First-principles data

DFT-LDA predicts that tetragonal Cu3Ba2O4Cl2 in I4/mmm, #139 (+2.25% shear deformation between [001] and [100]) has an average nearest-neighbor distance ⟨d_NN⟩ of 2.252 Å, a shortest O nearest-neighbour distance of 1.868 Å and a longest O bond length in the first coordination shell of 1.913 Å.
rigid-ion Morse (force field) predicts that trigonal Zn3MgO4 in P3m1, #156 has an atomic volume of 12 Å³/atom.
DFT-LDA gives monoclinic Al5GaP3Sb3 in Cm, #8 (remark: doubtful) a G_Hill of 33.88 GPa, a polycrystalline Young's modulus (Hill) of 87.00 GPa, an isotropic Poisson ratio (VRH) of 0.284, an empirical Vickers hardness estimate of 5.116 GPa, a longitudinal sound velocity v_l (polycrystalline) of 5.438 km/s and a polycrystalline shear wave velocity of 2.987 km/s.
GGA-PBE predicts that Co2PtO4 in Imma (remark: not the ground state) has a ΔE_f of -0.6 eV per atom.
GGA-PBEsol gives tetragonal Ru2Ba3O7 in I4/mmm, #139 (uniaxial strain ε = -2% along [001]) (remark: doubtful) a net spin moment of 0.3 μB/atom.
GGA-PBE gives orthorhombic AlGaInN3 in Imm2, #44 (+3.6% (001) biaxial strain, out-of-plane dimension fixed) a calculated energy band gap of 0.7 eV.
GGA-PBEsol gives a freestanding sheet of SnSe an a-axis lattice constant of 4.238 Å, a cell parameter along the b axis of 4.242 Å, an average nearest-neighbor distance ⟨d_NN⟩ of 2.687 Å and a thickness excluding van der Waals radii of 2.704 Å.
revPBE predicts that cubic Co4HfSc in F-43m, #216 (remark: doubtful: it includes the strain energy of another functional's geometry) has a ΔE_f of -0.3 eV per atom.
GGA-PBEsol gives monoclinic AlGa3As3Sb in Cm, #8 a direction-averaged hole mass m_h (harmonic mean) of 0.080 m_e.
PET-MAD-S 1.6 (machine-learned potential) predicts that monoclinic SiGe2P4 in P21/m, #11 (remark: without LO-TO splitting) has an ω_max(Γ) of 505 1/cm.
PBE+U gives monoclinic Hf2FeAgF11 in C2/m, #12 an a-axis lattice constant of 9.382 Å, a cell parameter along the b axis of 6.993 Å, a unit-cell edge length c of 7.781 Å and an interaxial angle β in the conventional cell of 115.6 deg.
PET-OMat-S (machine-learned potential) predicts that rhombohedral Ti2Hf2C3N in R-3m, #166 has an atomic volume of 11 Å³/atom.